We ran DFT-r2SCAN on B2 HfOs and found that its formation energy is -0.77 eV per atom. As measured, it has a formation enthalpy of -93.4 kJ/mol.
When Ta10Sb5As2Te in Pm is calculated with r2SCAN+rVV10, the formation energy is -0.32 eV per atom.
When TlBiW2O8 in I-4 is calculated with r2SCAN+rVV10, the formation energy is -1.95 eV per atom.
We ran DFT-r2SCAN on Na4Ga3Si3O12Br in P-43n and found that its formation energy is -2.48 eV per atom.
When As2Te2Se in P21/c is calculated with r2SCAN+D4, the formation energy is -0.04 eV per atom.
When Ca3Ge2Cl12 in C2/m is calculated with r2SCAN+rVV10, the formation energy is -1.97 eV per atom.
We ran DFT-r2SCAN on TiV5B8 in P-4m2 and found that its formation energy is -0.93 eV per atom.
When GaSi4C4N in R3m is calculated with HSEsol, the formation energy is -0.39 eV per atom.